formula & symmetry & system & functional & remark & result \\
\hline
W3CrO12 & R-3 & on the lattice of W3MoO12 & DFT-PBE & doubtful & mean distance to the nearest neighbour 1.897 Å; mean distance from the Cr site to its 6 nearest neighbours 1.875 Å \\
Ba3HfTi2O9 & P4/mmm & - & DFT-PBE & doubtful & hole mass (harmonic mean over directions) 1.298 m_e \\
PbPd3Se4 (lead palladium selenide) & #47 & - & DFT-PBE & - & volume 26.0 Å³/atom \\
Cu2NiPbS4 (copper nickel lead sulfide) & #82 & -0.8% [001] uniaxial strain & SevenNet-0 (machine-learned potential) & - & volume 20.1 Å³/atom \\